Simulation summary

Within PBE+D3, a S substitutional on I (S_I) in Ba2CsI2P (P-6m2) (1 out of 8) is found to have a total spin moment m_s of the cell of 1 μB and a largest on-site spin moment of 0.574 μB. Within DFT-PBEsol, a Zr substitutional on Sc (Zr_Sc) (site 2 of 2) in LaO6RuSc2 (R3) (25% Zr doping) is found to have a total spin moment m_s of the cell of 1 μB and a largest on-site spin moment of 0.398 μB. Ge substituting for B (site 2 of 2) in Al2BAs3 (P3m1) (1 in 6) was studied in DFT-PBE (remark: doubtful), where its total spin moment m_s of the cell equals 0.346 μB and its largest on-site spin moment equals 0.040 μB. Within DFT-PBE, a Bi substitutional on Pb (Bi_Pb) in tetragonal lead titanium oxide (12.5% Bi doping) (remark: doubtful) is found to have a total spin moment m_s of the cell of 0.000 μB and a largest on-site spin moment of 0.000 μB. The neutral O vacancy (V_O) in rokühnite (Cl2FeH4O2) (36 atoms/cell) was studied in DFT (LDA), where its total spin moment m_s of the cell equals 16 μB and its largest on-site spin moment equals 3.458 μB. Within DFT (LDA), Pb substituting for In in InS (P63/mmc) (1 in 16) (remark: doubtful: the moment doesn't fit the electron count, so bands are partly filled on this k-mesh) is found to have a total spin moment m_s of the cell of 0.634 μB and a largest on-site spin moment of 0.192 μB. N substituting for O in RbCOF3 (P21/c) (1 in 4) was studied in revPBE, where its total spin moment m_s of the cell equals 1 μB and its largest on-site spin moment equals 0.849 μB. Within DFT-PBEsol, a C substitutional on N (C_N) (site 4 of 8) in Ge3N8Si3 (Cc) (1 out of 16) (remark: doubtful) is found to have a total spin moment m_s of the cell of 0.500 μB and a largest on-site spin moment of 0.193 μB. Within PW91, Bi substituting for Sn in Mg2SnSe3 (Immm) (1 in 5) (remark: doubtful) is found to have a total spin moment m_s of the cell of 0.000 μB and a largest on-site spin moment of 0.000 μB. Within r2SCAN0, Sn substituting for Al in wurtzite AlAs (P63mc) (1 in 24) (remark: doubtful) is found to have a total spin moment m_s of the cell of 1 μB. An As substitutional on Se (As_Se) (site 3 of 6) in MoS2Se6W3 (P3m1) (4.17% As doping) was studied in PBE+D3(BJ) (remark: doubtful: the moment doesn't fit the electron count, so bands are partly filled on this k-mesh), where its total spin moment m_s of the cell equals 0.627 μB and its largest on-site spin moment equals 0.075 μB. A neutral Si vacancy (site 2 of 2) in GeSi3O8 (C2) (24-atom cell) was studied in PBE+D3(BJ), where its total spin moment m_s of the cell equals 4 μB and its largest on-site spin moment equals 0.586 μB. Within DFT-PBEsol, a Mg substitutional on Na (Mg_Na) (site 1 of 3) in Na5O6Re (C2/m) (20% Mg doping) (remark: doubtful) is found to have a total spin moment m_s of the cell of 0.003 μB and a largest on-site spin moment of 0.003 μB. Within WC, a Ta substitutional on Ru (Ta_Ru) in marcasite-type ruthenium ditelluride (Pnnm) (1 out of 8) (remark: doubtful) is found to have a total spin moment m_s of the cell of 0.149 μB and a largest on-site spin moment of 0.045 μB. A S substitutional on I (S_I) in Br3IMg2 (P3m1) (25% S doping) was studied in PBE0 (remark: doubtful: a missing or small moment may come from starting with too little spin, or none), where its total spin moment m_s of the cell equals 0.000 μB and its largest on-site spin moment equals 0.000 μB. Within PBE+U, N substituting for O (site 1 of 2) in TiSiO4 (C2) (under +0.5% of biaxial strain in the (110) plane ({100} on the underlying cubic axes), 6.25% N) is found to have a total spin moment m_s of the cell of 1 μB and a largest on-site spin moment of 0.730 μB. Within hybrid DFT (HSE06), a Ga substitutional on Mn (Ga_Mn) in Ba2Bi2Mn2O (P63/mmc) (25% Ga doping) (remark: not the ground state) is found to have a total spin moment m_s of the cell of 15 μB and a largest on-site spin moment of 3.857 μB. The neutral Al vacancy (V_Al) in aluminium nitride (AlN) (R-3m) (+0.8% biaxial strain in the (111) plane, 32-atom supercell) was studied in DFT-PBEsol (remark: doubtful), where its total spin moment m_s of the cell equals 0.901 μB. A Hg substitutional on Na (Hg_Na) in F2INaO2 (Cmcm) (1 out of 4) was studied in WC (remark: doubtful), where its total spin moment m_s of the cell equals 1 μB. Ge substituting for Bi in Li6SbBi (R-3m) (under -0.5% of biaxial strain in the (0001) plane ({111} on the underlying cubic axes), 1 in 4) was studied in r2SCAN+rVV10 (remark: doubtful: the moment doesn't fit the electron count, so bands are partly filled on this k-mesh), where its total spin moment m_s of the cell equals 0.595 μB and its largest on-site spin moment equals 0.097 μB. A Ga substitutional on Zn (Ga_Zn) in S3SeZn4 (P-43m) (1 out of 16) was studied in DFT (LDA) (remark: doubtful), where its total spin moment m_s of the cell equals 0.924 μB. Nb substituting for Hf (next to 2 N and 4 O) in Hf3N2O3 (Cmcm) (1 in 12) was studied in DFT-PBEsol, where its total spin moment m_s of the cell equals 1 μB and its largest on-site spin moment equals 0.390 μB. Within DFT (LDA), the neutral N vacancy (V_N) (site 1 of 3) in Al5GaN6 (P31m) (36 atoms/cell) (remark: doubtful: the moment doesn't fit the electron count, so bands are partly filled on this k-mesh) is found to have a total spin moment m_s of the cell of 0.556 μB and a largest on-site spin moment of 0.136 μB. Within rVV10, a neutral B-on-P antisite defect (B_P) in wurtzite boron monophosphide (36 atoms/cell) (remark: doubtful) is found to have a total spin moment m_s of the cell of 0.226 μB and a largest on-site spin moment of 0.020 μB. Within DFT-PBE, a neutral Ti self-interstitial (Ti_i) in CdCu2S4Ti (I-42m) (32 atoms/cell) (remark: doubtful: the moment doesn't fit the electron count, so bands are partly filled on this k-mesh) is found to have a total spin moment m_s of the cell of 1.706 μB and a largest on-site spin moment of 0.569 μB. Within PBE+D3(BJ), As substituting for S in 1T-HfS2 (P-3m1) (under -1% of biaxial strain in the (0001) plane, 1 in 18) (remark: doubtful) is found to have a total spin moment m_s of the cell of 0.331 μB and a largest on-site spin moment of 0.071 μB. The neutral Cu vacancy (V_Cu) in CuO3Ta (Cmcm) (30 atoms/cell) was studied in DFT-PBE, where its total spin moment m_s of the cell equals 1 μB and its largest on-site spin moment equals 0.256 μB. A Hg substitutional on Al (Hg_Al) (next to 3 As and 1 P) in Al2AsGaP2 (P3m1) (1 out of 8) was studied in hybrid DFT (HSE06) (remark: doubtful), where its total spin moment m_s of the cell equals 0.000 μB and its largest on-site spin moment equals 0.000 μB. Within DFT (LDA), the neutral As vacancy (V_As) in AlAsGaP (Pmm2) (32 atoms/cell) (remark: doubtful: the moment doesn't fit the electron count, so bands are partly filled on this k-mesh) is found to have a total spin moment m_s of the cell of 0.702 μB and a largest on-site spin moment of 0.042 μB. A Ga substitutional on Zn (Ga_Zn) in CdSSeZn (P3m1) (1 out of 9) was studied in WC (remark: doubtful), where its total spin moment m_s of the cell equals 0.500 μB and its largest on-site spin moment equals 0.145 μB. A neutral H interstitial in BN (P-6m2) (36-atom cell) was studied in DFT (LDA) (remark: doubtful), where its total spin moment m_s of the cell equals 0.089 μB and its largest on-site spin moment equals 0.017 μB. Within AM05, Ga substituting for Ge in GeSi9 (R3m) (1 in 4) (remark: doubtful) is found to have a total spin moment m_s of the cell of 0.406 μB and a largest on-site spin moment of 0.037 μB.